Task: estimate the the study of a defect in DD-RSH-CAM (with r²SCAN+rVV10's lattice and size correction) result for interstitial H in BiIn2Se4I (Pnma).
Answer: DD-RSH-CAM acceptor transition level of the defect relative to the valence band maximum 2.11 eV, min(ET − EV, EC − ET) for the deepest defect level in DD-RSH-CAM 0.35 eV, DD-RSH-CAM donor ionization energy of interstitial hydrogen (level below EC) 0.35 eV and E_f(H_i⁺) at the VBM (DD-RSH-CAM, relative to H₂ gas) -0.28 eV

Task: estimate the PBEsol result for Y₅Al₂O₂ (Imma).
Answer: bulk modulus B 75 GPa

Q: What does r2SCAN give for the (112) facet of Sr₄In₂N (I4₁/amd)?
A: The work function φ is 2.24 eV.

Task: estimate the r2SCAN result for wurtzite indium monoantimonide.
Answer: theoretical density 5.58 g cm⁻³, energy relative to competing phases 10 meV atom⁻¹ and cohesive energy 2.71 eV atom⁻¹
Measurements on InSb (F-43m) find a cohesive energy of 542 kJ/mol (heats of formation). Measurements on InSb (cubic -43m, F-43m) find a density of 5770 kg/m³.

Q: What does r2SCAN give for Rh2SnGe (P21/c)?
A: The shear modulus is 63 GPa and the tensile modulus is 166 GPa.

Q: What does r2SCAN give for MgRh6Si3Sb (P-6m2)?
A: The net magnetic moment μ is 0.00 Bohr magnetons per atom.

Q: What does RPA, on RPBE's structures give for the (101) facet of PrPd₂Cu₃ (Imm2)?
A: The E_ads(H) from the RPA is -0.54 eV, the RPA adsorption energy of CO is -0.54 eV and the ΔE_H* − ΔE_CO* at the RPA level is 0.00 eV.

Q: What does PBEsol give for Hg4CdTeSe4 (I-4m2)?
A: The Wulff-averaged surface energy is 0.21 J m⁻², the area fraction of the dominant facet family in the Wulff shape is 35 %, the ECS flatness is 1.25, the elongation of the Wulff shape is 1, the degree of sphericity of the equilibrium crystal habit is 0.92 and the formation energy E_f of 5 nm NPs is -0.208 eV atom⁻¹.